DFT results

rev-vdW-DF2 gives solid Mn(C5H4tBu)2 (molecular crystal, sp. gr. P21/c, Z(primitive) = 2) (remark: this method missed its lab check on differences between like compounds; probably too high, as the crystal has no thermal expansion or disorder) a sublimation entropy at 298 K and 1 bar of 233 J/(mol K).

rev-vdW-DF2 predicts that solid Cd(diglyme)(hfac)2 (molecular crystal, space group P-1, 4 formula units per primitive cell) (remark: this method missed its lab check on differences between like compounds; probably too high, as the crystal has no thermal expansion or disorder) has a sublimation entropy at 298 K and 1 bar of 286 J/(mol K).